ωB97M-V//ωB97X-D3(BJ) predicts that the gas-phase ion-pair formation e⁻ + Ge(OH)(iPr-amd) → Ge(OH)⁺ + iPr-amd⁻ + e⁻ (iPr-amd: N,N'-diisopropylacetamidinato) (remark: not checked against measurements) has a reaction threshold energy from thermochemistry at 0 K of 8.59 eV. ωB97M-V//ωB97X-D3(BJ) predicts that the gas-phase dissociative ionization e⁻ + Co(C2Me2)(CO)2(NO) → Co(CO)2(NO) + MeC≡CMe⁺ + 2 e⁻ (C2Me2: 2-butyne) (remark: not checked against measurements; spin-contaminated) has a reaction threshold energy from thermochemistry at 0 K of 10.05 eV. PBE0-D3(BJ)//ωB97X-D3(BJ) gives the gas-phase ion-pair formation e⁻ + ZrCl3(dmae) → ZrCl2(dmae)⁺ + Cl⁻ + e⁻ (dmae: 2-dimethylaminoethoxo) (remark: not checked against measurements) a reaction threshold energy from thermochemistry at 0 K of 7.02 eV. CCSD(T)//ωB97X-D3(BJ) predicts that the gas-phase DEA pathway from Nb(SiH₃)Cl₄ to the fragment anion SiH₃⁻ and its neutral counterpart NbCl₄ (remark: not checked against measurements) has a reaction threshold energy from thermochemistry at 0 K of 0.08 eV. ωB97M-V//ωB97X-D3(BJ) gives the gas-phase dissociative electron attachment e⁻ + Pt(CO)3(py) → Pt(CO)3⁻ + pyridine (py: pyridine) (remark: not checked against measurements) a reaction threshold energy from thermochemistry at 0 K of -0.83 eV. r²SCAN-D4//ωB97X-D3(BJ) gives the gas-phase dissociative ionization e⁻ + Mg(NMe2)2 → Mg(NMe2) + NMe2⁺ (rearranged) + 2 e⁻ (remark: not checked against measurements) a reaction threshold energy from thermochemistry at 0 K of 8.54 eV. PBE0-D3(BJ)//ωB97X-D3(BJ) predicts that the gas-phase DEA pathway from Mn(CF₃)(CO)₄ to the fragment anion CF₃⁻ and its neutral counterpart Mn(CO)₄ (remark: not checked against measurements; a ground state's spin is unsure) has a reaction threshold energy from thermochemistry at 0 K of 0.95 eV. CCSD(T)//ωB97X-D3(BJ) predicts that the gas-phase dissociative ionization e⁻ + TeF6 → TeF5 + F⁺ + 2 e⁻ (remark: not checked against measurements) has a reaction threshold energy from thermochemistry at 0 K of 21.89 eV. B2GP-PLYP-D3(BJ)//ωB97X-D3(BJ) predicts that the gas-phase dissociative electron attachment e⁻ + Pt(CO)3(py) → Pt(CO)2(py)⁻ (as loosely held pieces) + CO (py: pyridine) (remark: not checked against measurements) has a reaction threshold energy from thermochemistry at 0 K of 0.17 eV. ωB97M-V//ωB97X-D3(BJ) predicts that the gas-phase dissociative ionization e⁻ + B(NMe2) → B + NMe2⁺ (rearranged) + 2 e⁻ (remark: not checked against measurements) has a reaction threshold energy from thermochemistry at 0 K of 11.01 eV. B2GP-PLYP-D3(BJ)//ωB97X-D3(BJ) gives the gas-phase ion-pair formation e⁻ + SiEt(NMe2) → SiEt⁻ + NMe2⁺ (rearranged) + e⁻ (remark: not checked against measurements) a reaction threshold energy from thermochemistry at 0 K of 8.91 eV. B2GP-PLYP-D3(BJ)//ωB97X-D3(BJ) predicts that the gas-phase ion-pair formation e⁻ + CoFCl(tmeda) → CoF(tmeda)⁺ + Cl⁻ + e⁻ (tmeda: tetramethylethylenediamine) (remark: not checked against measurements) has a reaction threshold energy from thermochemistry at 0 K of 6.22 eV.